With HISS, we obtain for a Si dangling bond (backed by three N) near the interface of Si3N4 on the polar faces of GaN (1.0 Å into the amorphous Si3N4 from interface 2, the N face, (000-1), of GaN against Si3N4, total charge +1, reaction: Si-H + H on an anion → bare Si + H2) (remark: one path at one site in one model; the bonds that change differ from those named; not checked against measurements) an energy of the initial state relative to the neutral dangling bond alone, H2 in the gas and a hole at the valence edge of GaN of -4.92 eV, an energy of the transition state relative to the neutral dangling bond alone, H2 in the gas and a hole at the valence edge of GaN of -2.89 eV and an energy of the final state relative to the neutral dangling bond alone, H2 in the gas and a hole at the valence edge of GaN of -3.21 eV.